DFT results

[rev-vdW-DF2//r2SCAN+rVV10] initially bare amorphous Al2O3, after adsorbing 0.9 HF per nm², reaction HF(g) → HF(surface, split or whole), 1.11 nm² cell (remark: not checked against measurements; a rebuilt layer, which a real surface needn't reach; one patch of a glass that a learned potential made): ΔEr averaged over coverage from 0 to this value = -2.65 eV
[r2SCAN-D4//PBE0-D3(BJ)] gas-phase reaction Si(tBu)F3 → SiF3 + tBu: DH_298 (bond dissociation enthalpy) = 344.7 kJ mol⁻¹
[r2SCAN] F diffusion along the Σ5(310)[001] symmetric tilt GB in bcc Mo (remark: this method missed its lab check): Q = E_f + Em along [001] (E_f = 0 if no defect must form) = 0.74 eV, Q = E_f + Em along [13̄0] (E_f = 0 if no defect must form) = 0.83 eV, activation energy in the easiest direction minus the bulk value = 0.17 eV, ΔQ + E_seg for the direction of lowest activation energy, with ΔQ = Qgb − Q_bulk = -2.20 eV
[HSE06] fully strained Al₀.₂₅Ga₀.₇₅N epilayer on GaN(0001), Al atom (bonded to 1 H at 1.76 Å and 4 N at 1.93 to 2.00 Å; bonded to the added H; 0.9 Å into the Al0.25Ga0.75N from the interface at the N face (000-1) of GaN) at interstitial H (charge -1; 0.3 Å into the Al0.25Ga0.75N from the interface at the N face (000-1) of GaN) in a stack (remark: one small model of the interface; the alloy is an ordered stand-in): Al IAO charge (ground state) = 1.03 e
[PBEsol (partly with r2SCAN force constants) + T-matrix and Boltzmann transport] BN [F-43m], S on N's site, charge +1, no free-carrier scattering, 1e20 defects/cm³ (remark: the same calculation in r2SCAN missed its lab check on dopants that give free carriers; the defect's scattering is probably a little low): lattice thermal conductivity κL at 200 K = 1070 W/(m·K), lattice thermal conductivity κL at 400 K = 409 W/(m·K), lattice thermal conductivity κL at 600 K = 310 W/(m·K)
[r2SCAN] NiAl [Pm-3m], in tension along [100], other stresses relaxed: small-strain Young's modulus = 117 GPa
[r2SCAN] amorphous indium-tin-zinc oxide with a cation ratio of In:Sn:Zn = 4:1:1 (remark: a learned potential made the glass; not checked against measurements): average coordination number of O = 3.63
[harmonic transition-state theory on RPBE//rev-vdW-DF2] *CH₃CH(CH₂)OH → *CH₃C(CH₂)OH + *H over Ni(111): log₁₀ of the forward rate constant kf (s⁻¹) at 200 °C = 7.7, log₁₀ of the forward rate constant kf (s⁻¹) at 300 °C = 8.6, log₁₀ of the forward rate constant kf (s⁻¹) at 400 °C = 9.2, log10 of the reverse rate constant in s⁻¹ at 300 °C, per site at unit coverages = 6.2
[ωB97M-V//ωB97X-D3(BJ)] gas-phase dissociation SiMe2(SH) → SiMe2 + SH (remark: not checked against measurements): bond dissociation energy at 0 K = 2.74 eV
[transition-state theory with Eckart tunneling on ωB97M-V//ωB97X-D3(BJ)] H + SiH₃I → HI + SiH₃ (abstraction, gas phase): log10 of the high-pressure-limit rate constant (cm³ molecule⁻¹ s⁻¹) at 100 °C = -14.1, log10 of the high-pressure-limit rate constant (cm³ molecule⁻¹ s⁻¹) at 200 °C = -13.1, log10 of the high-pressure-limit rate constant (cm³ molecule⁻¹ s⁻¹) at 300 °C = -12.5, log10 of the high-pressure-limit rate constant (cm³ molecule⁻¹ s⁻¹) at 400 °C = -12.0
[rev-vdW-DF2] F atom transfer from adsorbed Al(C₂H₅)₃F to the Al-terminated RuAl(100) surface, leaving Al(C₂H₅)₃* (remark: this method puts whole depositions too far uphill): reaction energy at infinite separation of the adsorbed species = 0.06 eV
[optB86b-vdW] antiparallel bilayer of GaS on H-MoTe2 in AbA BaaB stacking, atomic planes listed from the bottom, A/B/C for anions, layers strained to share one in-plane unit cell (remark: not checked against measurements): valence band edge Ev relative to the vacuum above the top surface = -5.094 eV, EC − E_vac,top = -4.013 eV
[r2SCAN ΔSCF] amorphous In-Ga-Zn oxide (In:Ga:Zn = 10:1:1), In atom (neighbours O at 2.06, 2.15, 2.20 and 2.23 Å; H at 1.93 Å; nearest metal Zn at 2.95 Å; 1.87 Å from the defect) at an O vacancy holding two H (charge +2; as one H on metal and a hydroxyl; the missing O was bonded to 3 In and 1 Zn; nearest metals In at 1.9 Å, In at 2.3 Å, Zn at 2.6 Å, In at 2.8 Å and In at 3.4 Å) (remark: not checked against measurements; a learned potential made the glass; without the cell's charged background, about 0.2 eV higher per unit of positive charge): In 3d binding energy relative to the average for indium in the defect-free film = 0.19 eV
[r2SCAN ΔSCF on r2SCAN+rVV10 geometries] low-cristobalite SiO₂ (101) facet terminated by single silanols at 4.9/nm², Se atom (in C6H17HfN2Se; bonded to H and Hf; accepting an H bond from O) of the adsorbed product of the step O-Hf(NEtMe)3* + H2Se → O-Hf(NEtMe)2(SeH)* + HNEtMe (earlier: Hf(NEtMe)4 binds at O-H and loses NEtMe as HNEtMe), θ = 0.61 nm⁻² (remark: its lab check passed, but had no case like this; its calibration, in a metal, may not carry over; the product may have lower forms): EB(Se 3d5/2) (adsorbate-free surface E_vac = 0, calibrated to one experimental line) = 59.95 eV
[HSE06] Si₄O₅N₂/Si(001) interface, Si atom (bonded to 1 O at 1.62 Å and 3 N at 1.69 to 1.71 Å; 1.0 Å into the amorphous Si4O5N2 from the interface) in a stack (remark: one small model of the interface): Si IAO charge (ground state) = 1.58 e
[r2SCAN] a-InGaZnO₄ cooled at a rate of 3 × 10¹² K/s, O atom (bonded to 1 In and 2 Ga; 3.15 Å from the defect) at an O vacancy (charge 0; the missing O was bonded to 1 In and 2 Ga; nearest metals Ga at 1.5 Å, Ga at 1.7 Å, In at 2.4 Å, In at 3.2 Å and Ga at 3.6 Å) (remark: not checked against measurements; a learned potential made the glass; with the core hole its sign may differ): initial-state O 1s binding energy relative to the average for oxygen in the defect-free film = 0.14 eV, initial-state chemical shift of the O 1s XPS binding energy from the same atom's defect-free value = -0.05 eV
[RPBE] Al2Sc [Fd-3m], interstitial Sc (remark: the same calculation in r2SCAN missed its lab check on diffusion in compounds; its lowest form is Sc on Al's site plus Al interstitial; a lower path may exist): activation barrier for hopping = 0.87 eV, activation energy for diffusion (formation + migration), stoichiometric crystal at 300 °C = 5.12 eV, migration barrier relative to the lowest metastable state along the path = 0.01 eV
[rev-vdW-DF2] HCN/ScSi(010) (Sc/Si-terminated, axis convention c < a < b): change in zero-point energy upon adsorption = 0.04 eV, net atoms-in-molecules (AIM) charge of the adsorbate = -1.09 e, adsorption-induced work function change at a coverage of one adsorbate per 1.16 nm² = 0.41 eV, highest adsorbate normal-mode frequency (harmonic approximation) = 2844 1/cm
[rev-vdW-DF2] surface reaction Ir(CH₂CHCH₂)(ads) + H(ads) → Ir(ads) + CH₃CHCH₂(ads) on IrAl(110), Al/Ir-terminated (remark: a much lower path may exist): Ir-C bond length in the transition state (breaking bond) = 2.25 angstrom, C-H bond length in the transition state (forming bond) = 1.47 angstrom, imaginary frequency of the transition state (magnitude, rigid slab) = 746 1/cm, q_ads(TS), net Bader charge = -1.12 e, zero-point energy correction to the forward activation energy = -0.04 eV
[PBE0-D3(BJ) on r2SCAN+rVV10 geometries] glassy Si₄O₅N₂, one Xe atom, at one cell's limiting aperture, a ring window of 6 Si, 1 N and 5 O atoms, centered 1.95 Å from the closest atom of the undeformed glass, nearest contact Xe–O 2.69 Å (remark: not checked against measurements; a learned potential made the glass): gas permeation barrier, taken as the maximum insertion energy along the easiest path through the glass with respect to the free gas = 4.44 eV, percolation barrier for diffusion through the glass, measured from the deepest site = 4.69 eV
[a collision-limit estimate on ωB97M(2)//PBE0-D3(BJ) with Lindemann falloff] the gas-phase reaction CH2CHCHCCCH2 → CH2CHCCCCH2 + H (remark: not checked against measurements): log10(k_max / s⁻¹) at 300 °C in 100 Pa N₂, with k_max an upper bound on the rate constant = -16.7
[ωB97X-D3(BJ)] gaseous BCl(OEt)⁻, singlet, in loosely held pieces, anion of: chloro(ethoxo)boron: ZPE correction = 1.977 eV
[PBEsol] amorphous Cu80N20, melt-quenched (remark: some light atoms bonded to each other; partly a metal with trapped N2 molecules; its elements have begun to separate, so it may depend on the cell's size; not fully relaxed; a learned potential made the glass): Fermi-level density of states = 0.27 states/(eV atom)
[r2SCAN+rVV10] bare Ir(111), C atom (bonded to H and 2 C, and to Ir of the surface; C-C 1.49 to 1.51 Å, C-surface Ir 2.08 Å; one of 2 alike) of intact adsorbed CoCp2, coverage 0.98 per nm² (remark: partly dissociated, with a bond stretched by over 18%): C–H bond length = 1.10 angstrom, z coordinate relative to the highest non-hydrogen atom of the slab without adsorbate = 2.1 angstrom